Sc4Ru7Ge6 (space group Im-3m), Mn substituting for Ru (6-fold site), 1 in 14 by r2SCAN => average DOS within approximately ±0.4 eV of the Fermi level 0.675 states/eV per atom, near-E_F spin polarization 4.07 %, maximum local spin moment 3.178 Bohr magnetons
Al2 Co1 Cu1 Ir2 Ti2 (space group P-4m2), neutral Cu_{Ir} center (site 2 of 2), 32-atom simulation cell by PBEsol => average DOS within approximately ±0.4 eV of the Fermi level 0.555 states/eV per atom, near-E_F spin polarization 13.45 %, total magnetization of the cell 4.05 Bohr magnetons, maximum local spin moment 1.053 Bohr magnetons